Computed values

At the r2SCAN+rVV10 with HSE06 band edges level, the tetragonal ZrO2 (100)/InPO4 (011) interface shows a valence offset (film less substrate) of 0.50 eV and a conduction offset (film less substrate) of 1.66 eV.

At the r2SCAN+rVV10 with HSE06 band edges level, the GaSb (110)/La2Zr2O7 (110) interface shows a valence offset (film less substrate) of 3.34 eV and a conduction offset (film less substrate) of -1.60 eV.

According to r2SCAN+rVV10 with HSE06 band edges, Pna21 CdP2(100) on P63mc BeO(10-10) has a valence offset (film less substrate) of 3.58 eV and a conduction offset (film less substrate) of -3.90 eV.

At the r2SCAN+rVV10 with HSE06 band edges level, the BaTi2O5 (10-1)/orthorhombic BaTiO3 (010) interface shows a valence offset (film less substrate) of 0.21 eV and a conduction offset (film less substrate) of 0.27 eV.